Computed values

At the PBEsol + Landauer transport level, the Si-terminated fluorite CoSi$_{2}$(111)/Cl/Si-terminated fluorite CoSi$_{2}$(111) junction with 8.2 Cl atoms/nm² (bottom-to-top order, close-packed directions parallel, both leads aligned) (remark: the same calculation in r2SCAN missed its lab check on sharp joins of pure metals; an idealized interface; a lead's crystal is distorted beside the interface; a lower structure may exist) shows a specific resistance of 77.4 fΩ m² and a Landauer conductance per area of 0.01272 ×10¹⁵ S/m². At the LAK + Landauer transport level, the Σ5 (001) twist grain boundary in rock-salt HfN (remark: the same calculation in r2SCAN missed its lab check on pure metals' clean boundaries) shows a specific resistance of 1.32 fΩ m², a mean electron reflection probability of 58.4 % and a Landauer conductance per area of 0.4430 ×10¹⁵ S/m². At the r2SCAN + Landauer transport level, the Ru(0001)/TaN(111)/Ru(0001) junction with an 7-atomic-plane, N-terminated rock-salt TaN spacer between hcp Ru electrodes (layers given from bottom to top, coincidence supercell of 4:3:4 surface cells, strain ≤ 0.3%, close-packed directions rotated by 30° then 30° from one crystal to the next) (remark: this method missed its lab check on sharp joins of pure metals; an idealized interface; a form of nearly equal energy has another resistance; sensitive to the Fermi level; a layer is distorted or partly rebuilt) shows a specific resistance of 49.3 fΩ m², a mean electron reflection probability of 98.8 % and a Landauer conductance per area of 0.02004 ×10¹⁵ S/m². According to PBEsol + spin-orbit coupling + Landauer transport, the (11-25) twin boundary in WC-type WC (remark: the same calculation in r2SCAN missed its lab check on pure metals' clean boundaries) has a specific resistance of 7.39 fΩ m², a mean electron reflection probability of 64.9 % and a Landauer conductance per area of 0.08784 ×10¹⁵ S/m². At the r2SCAN + Landauer transport level, the fcc Rh(111) / about 10 Å of melt-quenched W2N / fcc Rh(111) junction (the lowest in energy of 3 small samples, listed from the bottom up, close-packed rows parallel, the two leads aligned) (remark: this method missed its lab check on sharp joins of pure metals; a learned potential made the glass; it has moments that may be an artifact) shows a specific resistance of 2.75 fΩ m², a mean electron reflection probability of 85.9 % and a Landauer conductance per area of 0.3121 ×10¹⁵ S/m². At the PBEsol + Landauer transport level, the Σ19 (32-50)[0001] symmetric tilt grain boundary in hcp Zr (remark: the same calculation in r2SCAN missed its lab check; a lower structure may exist; may depend on the cell's size; the boundary changed form in its last relaxation) shows a specific resistance of 2.55 fΩ m², a mean electron reflection probability of 56.8 % and a Landauer conductance per area of 0.2231 ×10¹⁵ S/m². According to r2SCAN + Landauer transport, the Pd3Si-terminated Fe2P-type Pd2Si(0001) / 7.4 O atoms per nm² / Pd3Si2-terminated Fe2P-type Pd2Si(0001) junction (listed from the bottom up, close-packed rows parallel, the two leads aligned) (remark: this method missed its lab check on sharp joins of pure metals; an idealized interface; may not be converged; a lower structure may exist) has a specific resistance of 3.74 fΩ m², a mean electron reflection probability of 64.0 % and a Landauer conductance per area of 0.1711 ×10¹⁵ S/m². At the PBEsol + Landauer transport level, the Σ5 (001) twist grain boundary in fcc Ag (remark: the same calculation in r2SCAN missed its lab check) shows a specific resistance of 0.204 fΩ m², a mean electron reflection probability of 14.8 % and a Landauer conductance per area of 0.7251 ×10¹⁵ S/m². According to PBEsol + spin-orbit coupling + Landauer transport, the [1$\bar{2}$10](30$\bar{3}$4) symmetric tilt GB (tilt axis, then GB plane) in hcp Hf (remark: the same calculation in r2SCAN missed its lab check) has a specific resistance of 2.83 fΩ m², a mean electron reflection probability of 60.3 % and a Landauer conductance per area of 0.2127 ×10¹⁵ S/m². At the PBEsol + Landauer transport level, the Σ9 (552)/(-1-12)[1-10] asymmetric tilt grain boundary in bcc Ta (remark: the same calculation in r2SCAN missed its lab check; may depend on the cell's size) shows a specific resistance of 1.10 fΩ m², a mean electron reflection probability (incident from the (552) grain) of 65.8 %, a mean electron reflection probability (incident from the (-1-12) grain) of 66.2 % and a Landauer conductance per area of 0.6010 ×10¹⁵ S/m². According to PBEsol + spin-orbit coupling + Landauer transport, fcc-Ir(111)/rs-TaN(111)/fcc-Ir(111) with an N-terminated, 7-atomic-layer TaN film (stack listed bottom to top, 4:3:4 surface unit cells, maximum strain 0.7%, twist between close-packed rows of successive crystals 30° then 30°, leads aligned) (remark: the same calculation in r2SCAN missed its lab check on sharp joins of pure metals; an idealized interface; a layer is distorted or partly rebuilt) has a specific resistance of 28.5 fΩ m², a mean electron reflection probability of 98.1 % and a Landauer conductance per area of 0.03446 ×10¹⁵ S/m². According to LAK + Landauer transport, the bcc Mo(001) / 6.7 F atoms per nm² / bcc Mo(001) junction (listed from the bottom up, close-packed rows parallel) (remark: the same calculation in r2SCAN missed its lab check on sharp joins of pure metals; an idealized interface) has a specific resistance of 1.29 fΩ m², a mean electron reflection probability of 60.8 % and a Landauer conductance per area of 0.4729 ×10¹⁵ S/m².